[r2SCAN+rVV10] CrS2 (chromium disulfide) (No. 122), (100) surface: surface energy γ = 0.37 J m-2
[DFT (r2SCAN)] cubic zirconium(IV) nitride(411) surface (remark: may be polar): surface energy γ = 2.24 J m-2
[DFT (r2SCAN)] Cr5B3(110) surface (No. 140), no spin: surface energy γ = 3.88 J m-2
[DFT (r2SCAN)] Ti2Si(110) surface (No. 140): surface energy γ = 2.67 J m-2
[DFT (r2SCAN)] ZnAl2S4 (zinc thioaluminate) (No. 1), (001) surface: surface energy γ = 0.33 J m-2
[DFT (r2SCAN)] Ti2P(320) surface (No. 58): surface energy γ = 2.29 J m-2
[DFT (r2SCAN)] NaBa2B17C (Cm), (40-1) surface (remark: may be polar): surface energy γ = 1.86 J m-2
[r2SCAN+rVV10] Ca2SnS4 (Cmcm), (001) surface (remark: perhaps lowered by a distortion): surface energy γ = 0.45 J m-2